amorphous In-Ga oxide (In:Ga = 2:1) / DFT (r2SCAN) (remark: a learned potential made the glass; not checked against measurements) / average electron effective mass: 0.214 m_e
amorphous In-Sn-Zn oxide (In:Sn:Zn = 3:1:2) / hybrid DFT (HSE06) (remark: a learned potential made the glass; not checked against measurements) / average electron effective mass: 0.226 m_e
amorphous Ga-Zn oxide (Ga:Zn = 1:2) / hybrid DFT (HSE06) (remark: a learned potential made the glass; not checked against measurements) / average electron effective mass: 0.294 m_e
amorphous Sn-Zn-O (Sn:Zn = 1:1) / hybrid DFT (HSE06) (remark: a learned potential made the glass; not checked against measurements) / average electron effective mass: 0.248 m_e
amorphous In-Ga oxide (In:Ga = 3:1) / DFT (r2SCAN) (remark: a learned potential made the glass; not checked against measurements) / average electron effective mass: 0.209 m_e
amorphous indium gallium tin oxide with In:Ga:Sn = 4:1:1 / DFT (r2SCAN) (remark: a learned potential made the glass; not checked against measurements) / average electron effective mass: 0.206 m_e / electronic dielectric constant ε∞: 4.34 / density: 6.61 g/cm³